DFT results

Na4Li2GeSbS2 in P1, no. 1; vdW-DF3-opt2; formation energy: -0.77 eV per atom
TmTa2B6 in P6/mmm; r²SCAN; formation energy: -0.78 eV per atom
ScOF in Pmn21; r²SCAN; formation energy: -4.04 eV per atom
TiSb2O5 in C2/c, no. 15; r2SCAN+rVV10; formation energy: -2.11 eV per atom
KMnCrO4F in Pna21, no. 33; r²SCAN; formation energy: -2.26 eV per atom
Y2AlTeSeBr3Cl2 in P-1, no. 2; r²SCAN; formation energy: -1.90 eV per atom
Li2S in P63/mmc, no. 194; r2SCAN+D4; formation energy: -1.33 eV per atom; vs expt.: Li2S (Fm-3m): formation enthalpy = -441.4 kJ/mol (298.15 K)
AlSb in Pnnm; r2SCAN+rVV10; formation energy: -0.15 eV per atom; vs expt.: AlSb (cubic, F-43m): formation enthalpy = -50.2 kJ/mol, or -0.26 eV/atom (298 K)
Sc3Ni2Os4 in Cmcm, no. 63; r²SCAN; formation energy: -0.43 eV per atom
stibiocolumbite (NbSbO4); r²SCAN; formation energy: -2.31 eV per atom
Ga2Se5 in I4/m; HSEsol; formation energy: -0.46 eV per atom
Zn3SiO5 in P21, no. 4; r²SCAN; formation energy: -2.10 eV per atom